compound & space group & case & theory & remark & smallest-magnitude ¹⁹F HFC tensor principal component [MHz] & middle-magnitude ¹⁹F HFC tensor principal component [MHz] & largest-magnitude principal value of the ¹⁹F hyperfine tensor [MHz] & core spin-polarization component of the ¹⁹F isotropic HFCC [MHz] \\
\hline
cubic Y2O3 & Ia-3 & (V_Y–F_O) defect complex, charge -1, spin 1/2, on the Y site with 6 O at a mean 2.28 Å, about C1 symmetry, nucleus: F with 3 Y at 2.26 to 2.41 Å, part of the defect, 5.05 Å from the atom with the most spin & HSE06 & this charge is never the stable one; in a test radical the isotropic part was over 25% off the all-electron value & -0.53 & -0.55 & 1.11 & 0.01 \\